At the r2SCAN meta-GGA level, a (100)-oriented surface of Hf$_{2}$Ni$_{2}$AlSb (I$\bar{4}$2d, #122) (10.5 Å film) shows a conduction band minimum below the vacuum level of 4.05 eV.
At the HSE06 hybrid DFT level, a (100) film of TiAu (about 14 Å thick, with Pt for the outermost Au) shows a theoretical E$_{g}$ of 0.00 eV.
At the PET-OMAD-S (machine-learned potential) level, Bi substituting for Sn in CdSn2Te3 (I4/mmm) (1 in 10) shows a ΔE$_{sub}$ of 0.26 eV.
According to PET-MAD-S 1.6 (machine-learned potential), TlLaCu$_{2}$Cl$_{6}$ (R$\bar{3}$, #148) has a B$_{0}$ of 19 GPa.
At the r2SCAN+rVV10 level, a neutral Ca vacancy (V$_{Ca}$) in calcium metatantalate (CaTa$_{2}$O$_{6}$) (C2/m, #12) (36-atom cell) shows a cell spin magnetic moment of 2 μ_B and a largest local spin magnetic moment μ$_{spin}$ of 0.572 μ_B.
At the rev-vdW-DF2 level, L12 VIr$_{3}$ shows a density of states N(E) averaged over approximately E$_{F}$ ± 0.4 eV of 0.682 states/eV per atom.
According to r2SCAN meta-GGA, a neutral Ge vacancy (V$_{Ge}$) in Nb$_{5}$Ge (Cmmm, #65) (24-atom cell, Ge-rich) has a defect formation enthalpy ΔH$_{f}$ of 3.48 eV.
At the HISS level, a (110)-oriented surface of Al$_{2}$PAs (I$\bar{4}$2d, #122) (7.9 Å film) shows a conduction band minimum below the vacuum level of 4.11 eV.
According to HSE06 hybrid DFT, Fe$_{4}$Pt$_{4}$Pd$_{2}$Mn$_{5}$Ni (P2/m, #10) (remark: not the ground state) has a density of states N(E) averaged over approximately E$_{F}$ ± 0.4 eV of 0.262 states/eV per atom, a degree of spin polarisation around E$_{F}$ of -24.71 % and a largest local spin magnetic moment μ$_{spin}$ of 4.213 μ_B.
At the optB88-vdW level, a (100)-oriented surface of Mg$_{2}$LaPd$_{2}$ (I4/mmm, #139) (10.3 Å film) (remark: doubtful) shows a density of states N(E) averaged over approximately E$_{F}$ ± 0.2 eV of 0.469 states/eV per atom.
At the GGA-PBEsol level, a (110)-oriented surface of CaYS$_{2}$ (P4/mmm, #123) (5.5 Å film) shows a surface energy σ of 0.62 J m-2.
At the HSE06 hybrid DFT level, a (100)-oriented surface of Au$_{3}$Al$_{2}$ (Pnma, #62) (17.9 Å film) shows a density of states N(E) averaged over approximately E$_{F}$ ± 0.2 eV of 0.268 states/eV per atom.
According to r2SCAN+SOC, a neutral Pd vacancy in Ca2Pd2Cu (Immm) (30-atom cell) has a density of states N(E) averaged over approximately E$_{F}$ ± 0.4 eV of 0.357 states/eV per atom.
At the PBEsol+DMFT level, a neutral K vacancy (V$_{K}$) in KMnF$_{2}$Cl$_{2}$ (C2/m, #12) (24-atom cell) (remark: not the ground state) shows a largest paramagnetic-state d-shell local moment at long times of 3.889 μ_B and a largest unscreened (instantaneous) d-shell local moment of 3.968 μ_B.
According to optB88-vdW, BaIn$_{2}$As$_{2}$ (P2/m, #10) has a theoretical gap between the highest occupied and lowest unoccupied levels of 0.000 eV.
According to r2SCAN+SOC, Cs$_{2}$TaBr$_{6}$ (Fm$\bar{3}$m, #225) has a density of states N(E) averaged over approximately E$_{F}$ ± 0.2 eV of 0.977 states/eV per atom.